First-principles data

orthorhombic PtSi2C2Sn [Imm2, no. 44] was studied in PBE (remark: doubtful), where its D(E) averaged from about 0.2 eV below to about 0.2 eV above EF equals 0.147 states/eV per atom.
tetragonal In2NSb [P-4m2, no. 115] was studied in r2SCAN, where its D(E) averaged from about 0.2 eV below to about 0.2 eV above EF equals 0.395 states/eV per atom, its average vF equals 4.469 10⁵ m/s, its elastic stiffness c11 equals 74.50 GPa, its elastic stiffness c12 equals 77.55 GPa, its elastic stiffness c13 equals 61.76 GPa and its elastic stiffness c33 equals 89.31 GPa.
A-type dysprosium(III) oxide was studied in PBEsol, where its D(E) averaged from about 0.2 eV below to about 0.2 eV above EF equals 2.285 states/eV per atom, its spin polarization near the Fermi level equals -100 % and its largest on-site spin moment equals 4.827 μ_B.
Within rSCAN, hexagonal ordered Ta0.5Nb0.5N [P-6m2, no. 187] is found to have a D(E) averaged from about 0.2 eV below to about 0.2 eV above EF of 0.046 states/eV per atom.
Within PBE, trigonal Zr3CN2 [P-3m1, no. 164] (+1.5% uniaxial strain along [1-100]) is found to have a D(E) averaged from about 0.2 eV below to about 0.2 eV above EF of 0.297 states/eV per atom.
Within optB88-vdW, Zr2FePd3 [R-3m] is found to have a D(E) averaged from about 0.2 eV below to about 0.2 eV above EF of 1.132 states/eV per atom, a spin polarization near the Fermi level of -33.54 % and a largest on-site spin moment of 2.547 μ_B.
trigonal SnMnN2 [P3m1, no. 156] was studied in LDA, where its D(E) averaged from about 0.2 eV below to about 0.2 eV above EF equals 0.597 states/eV per atom, its average vF equals 3.034 10⁵ m/s, its spin polarization near the Fermi level equals -19.71 % and its largest on-site spin moment equals 1.691 μ_B.
Within PBEsol+SOC, monoclinic Zn4ZrSrSb4 [P2/m, no. 10] is found to have a D(E) averaged from about 0.2 eV below to about 0.2 eV above EF of 0.460 states/eV per atom.
hexagonal AlAg2BC2 [P-6m2, no. 187] (at 2 GPa) was studied in vdW-DF2, where its D(E) averaged from about 0.2 eV below to about 0.2 eV above EF equals 0.208 states/eV per atom.
Ba2PbSnO6 [P4/mmm] was studied in PBE (remark: doubtful), where its D(E) averaged from about 0.2 eV below to about 0.2 eV above EF equals 0.055 states/eV per atom.
monoclinic ordered Hf0.5Zr0.5N [C2/m, no. 12] (+1.5% uniaxial strain along [001]) was studied in BLYP, where its D(E) averaged from about 0.2 eV below to about 0.2 eV above EF equals 0.259 states/eV per atom.
rhombohedral Sn2GaCuO6 [R3, no. 146] was studied in AM05 (remark: doubtful), where its D(E) averaged from about 0.2 eV below to about 0.2 eV above EF equals 0.181 states/eV per atom.